DFT results

We ran LAK on r²SCAN geometries on an O atom (bonded to 2 Ga and 2 Zn; 2.81 Å from the defect) at interstitial H (charge -1; as H on metal; nearest metals Ga at 1.5 Å, Ga at 2.3 Å, Zn at 2.5 Å, Zn at 3.0 Å and Ga at 3.1 Å) in amorphous In-Ga-Zn oxide (In:Ga:Zn = 1:1:4) (remark: such values missed their lab check; a learned potential made the glass; usually not the lowest form at this charge) and found that its quadrupole coupling C_Q of ¹⁷O is 2.74 MHz.
When an O atom (bonded to 2 In and 1 Zn; 2.02 Å from the defect) at an O vacancy (charge 0; the missing O was bonded to 3 In and 1 Zn; nearest metals In at 1.7 Å, Zn at 2.0 Å, In at 2.5 Å, In at 2.9 Å and In at 2.9 Å) in low-density amorphous structure of InGaZnO4 at 5.53 grams per cubic centimetre is calculated with r2SCAN (remark: such values missed their lab check; a learned potential made the glass), the quadrupole coupling C_Q of ¹⁷O is 4.56 MHz and the field-gradient asymmetry η is 0.70.
We ran r2SCAN on an O atom (bonded to 1 In, 1 Ga and 1 Zn; 2.51 Å from the defect) at an O vacancy (charge +2; the missing O was bonded to 2 In, 1 Ga and 1 Zn; nearest metals Zn at 1.8 Å, Ga at 2.5 Å, In at 2.6 Å, In at 2.7 Å and Zn at 3.5 Å) in amorphous In-Ga-Zn oxide (In:Ga:Zn = 4:2:3) (remark: such values missed their lab check; a learned potential made the glass; the structure isn't a minimum in HSE06) and found that its quadrupole coupling C_Q of ¹⁷O is 4.36 MHz and its field-gradient asymmetry η is 0.68.
When an O atom (bonded to 4 In at 2.10 to 2.36 Å) in non-crystalline In2O3 (defect-free, quenched sample 4) is calculated with r²SCAN with semicore states (remark: such values missed their lab check; a learned potential made the glass), the quadrupole coupling C_Q of ¹⁷O is 2.55 MHz.
When an O atom (bonded to 2 In and 1 Ga; 3.06 Å from the defect) at an O vacancy holding two H (charge 0; as two H on metals; the missing O was bonded to 4 In; nearest metals In at 1.9 Å, In at 2.2 Å, In at 2.4 Å, In at 2.4 Å and Ga at 3.4 Å) in amorphous oxide with a metal composition of In:Ga:Zn = 3:1:2 is calculated with HSE06 on r²SCAN geometries (remark: such values missed their lab check; a learned potential made the glass), the quadrupole coupling C_Q of ¹⁷O is 4.21 MHz.
When an O atom (bonded to 1 In and 2 Ga; to 1 In and 3 Ga without the defect; 2.75 Å from the defect) at an O vacancy holding one H (charge -1; as H on metal; the missing O was bonded to 3 In and 1 Ga; nearest metals In at 2.0 Å, Ga at 2.1 Å, In at 2.2 Å, In at 2.4 Å and Ga at 3.2 Å) in amorphous oxide of In and Ga in the atomic ratio 1:1 is calculated with HSE06 on r²SCAN geometries (remark: such values missed their lab check; a learned potential made the glass; it may ionize in a larger cell; metals trap two of the electrons, and in HSE06 such forms are almost never as stable as charge +1), the quadrupole coupling C_Q of ¹⁷O is 3.41 MHz.
We ran r2SCAN on an O atom (bonded to 1 In, 1 Ga and 2 Zn; to 1 In, 1 Ga and 1 Zn without the defect; 3.56 Å from the defect) at interstitial H (charge -1; as a hydroxyl; nearest metals Zn at 2.4 Å, Zn at 2.5 Å, Zn at 2.6 Å, In at 2.8 Å and Zn at 3.1 Å) in amorphous oxide with a metal composition of In:Ga:Zn = 1:1:2 (remark: such values missed their lab check; a learned potential made the glass; it may ionize in a larger cell; metals trap two of the electrons, and in HSE06 such forms are almost never as stable as charge +1) and found that its quadrupole coupling C_Q of ¹⁷O is 1.63 MHz and its field-gradient asymmetry η is 0.35.
When an O atom (bonded to 4 In; 2.70 Å from the defect) at interstitial H (charge +1; as a hydroxyl; nearest metals Zn at 2.2 Å, Ga at 2.4 Å, In at 2.5 Å, In at 2.8 Å and In at 2.9 Å) in amorphous In-Ga-Zn oxide (In:Ga:Zn = 5:1:3) is calculated with HSE06 on r²SCAN geometries (remark: such values missed their lab check; a learned potential made the glass), the quadrupole coupling C_Q of ¹⁷O is -1.43 MHz.
We ran LAK on r²SCAN geometries on an O atom (bonded to 2 Ga and 1 Zn; 2.62 Å from the defect) at interstitial H (charge -1; as a hydroxyl; nearest metals Zn at 2.4 Å, Ga at 2.4 Å, Zn at 2.4 Å, Zn at 2.7 Å and Zn at 2.7 Å) in amorphous oxide of Ga and Zn in the atomic ratio 1:2 (remark: such values missed their lab check; a learned potential made the glass; metals trap two of the electrons, and in HSE06 such forms are almost never as stable as charge +1) and found that its quadrupole coupling C_Q of ¹⁷O is 5.39 MHz.
We ran LAK on r²SCAN geometries on an O atom (bonded to 3 In and 1 Zn; 3.19 Å from the defect) at interstitial H (charge -1; as a hydroxyl; nearest metals Zn at 2.1 Å, In at 2.5 Å, In at 2.5 Å, In at 2.6 Å and In at 3.2 Å) in amorphous In-Zn oxide (In:Zn = 5:1) (remark: such values missed their lab check; a learned potential made the glass; it may ionize in a larger cell; metals trap two of the electrons, and in HSE06 such forms are almost never as stable as charge +1) and found that its quadrupole coupling C_Q of ¹⁷O is -1.79 MHz.
When an O atom (bonded to 2 In and 1 Ga; 2.10 Å from the defect) at interstitial H (charge +1; as a hydroxyl; nearest metals In at 2.7 Å, In at 2.8 Å, In at 2.9 Å, In at 2.9 Å and In at 3.0 Å) in amorphous In-Ga-Zn oxide (In:Ga:Zn = 2:3:1) is calculated with HSE06 on r²SCAN geometries (remark: such values missed their lab check; a learned potential made the glass), the quadrupole coupling C_Q of ¹⁷O is 5.46 MHz.
When an O atom (bonded to 2 In and 1 Ga; 2.90 Å from the defect) at an O vacancy (charge 0; the missing O was bonded to 3 In and 1 Ga; nearest metals Ga at 1.6 Å, In at 1.8 Å, In at 2.4 Å, In at 2.7 Å and In at 3.4 Å) in amorphous oxide with a metal composition of In:Ga:Zn = 3:1:1 is calculated with HSE06 on r²SCAN geometries (remark: such values missed their lab check; a learned potential made the glass), the quadrupole coupling C_Q of ¹⁷O is 5.96 MHz.
When an O atom (bonded to 2 In and 2 Zn; 3.21 Å from the defect) at interstitial H (charge +1; as a hydroxyl; nearest metals Zn at 2.6 Å, In at 2.7 Å, In at 2.7 Å, In at 2.9 Å and Zn at 2.9 Å) in amorphous oxide with a metal composition of In:Ga:Zn = 5:1:6 is calculated with HSE06 on r²SCAN geometries (remark: such values missed their lab check; a learned potential made the glass), the quadrupole coupling C_Q of ¹⁷O is -3.02 MHz.
We ran r2SCAN on an O atom (bonded to 1 In, 1 Ga and 1 Zn; to 1 In, 2 Ga and 1 Zn without the defect; 2.72 Å from the defect) at an O vacancy (charge +2; the missing O was bonded to 1 In and 2 Ga; nearest metals Ga at 2.0 Å, In at 2.4 Å, Ga at 2.6 Å, Zn at 2.6 Å and In at 3.2 Å) in amorphous In-Ga-Zn oxide (In:Ga:Zn = 1:2:1) (remark: such values missed their lab check; a learned potential made the glass; includes a lasting rearrangement of the glass) and found that its quadrupole coupling C_Q of ¹⁷O is 5.28 MHz and its field-gradient asymmetry η is 0.50.
When an O atom (bonded to 1 In and 3 Zn; 3.89 Å from the defect) at an O vacancy holding one H (charge -1; as H on metal; the missing O was bonded to 1 In and 3 Zn; nearest metals Zn at 1.5 Å, Zn at 1.8 Å, In at 2.0 Å, Zn at 2.5 Å and Zn at 3.1 Å) in amorphous oxide of In and Zn in the atomic ratio 1:3 is calculated with HSE06 on r²SCAN geometries (remark: such values missed their lab check; a learned potential made the glass; it may ionize in a larger cell; metals trap two of the electrons, and in HSE06 such forms are almost never as stable as charge +1), the quadrupole coupling C_Q of ¹⁷O is 2.71 MHz.
We ran HSE06 on r²SCAN geometries on an O atom (bonded to 3 In and 1 Ga; 2.75 Å from the defect) at an O vacancy holding one H (charge +1; as H on metal; the missing O was bonded to 1 In and 2 Ga; nearest metals Ga at 1.8 Å, In at 2.0 Å, Ga at 2.7 Å, Zn at 3.2 Å and In at 3.3 Å) in amorphous oxide with a metal composition of In:Ga:Zn = 2:1:1 (remark: such values missed their lab check; a learned potential made the glass) and found that its quadrupole coupling C_Q of ¹⁷O is -1.80 MHz.
We ran LAK on r²SCAN geometries on an O atom (bonded to 1 Ga and 2 Zn; 3.10 Å from the defect) at interstitial H (charge -1; as a hydroxyl; nearest metals Ga at 2.4 Å, Zn at 2.5 Å, Zn at 2.6 Å, Zn at 2.7 Å and Ga at 2.9 Å) in amorphous oxide with a metal composition of In:Ga:Zn = 1:3:6 (remark: such values missed their lab check; a learned potential made the glass; metals trap two of the electrons, and in HSE06 such forms are almost never as stable as charge +1; includes a lasting rearrangement of the glass; the sign means little, as η is near 1) and found that its quadrupole coupling C_Q of ¹⁷O is 4.00 MHz.
We ran LAK on r²SCAN geometries on an O atom (bonded to 1 In and 3 Zn; 2.95 Å from the defect) at an O vacancy holding two H (charge +2; as one H on metal and a hydroxyl; the missing O was bonded to 1 In and 3 Zn; nearest metals Zn at 1.9 Å, Zn at 2.2 Å, In at 2.3 Å, Zn at 2.8 Å and Zn at 3.1 Å) in amorphous oxide of In and Zn in the atomic ratio 1:5 (remark: such values missed their lab check; a learned potential made the glass) and found that its quadrupole coupling C_Q of ¹⁷O is -3.51 MHz.
When an O atom (bonded to 1 In, 2 Ga and 1 Zn at 1.90 to 2.24 Å) in amorphous oxide with a metal composition of In:Ga:Zn = 1:3:2 (defect-free, quenched sample 2) is calculated with HSE06 on r²SCAN geometries (remark: such values missed their lab check; a learned potential made the glass; the sign means little, as η is near 1), the quadrupole coupling C_Q of ¹⁷O is -2.32 MHz.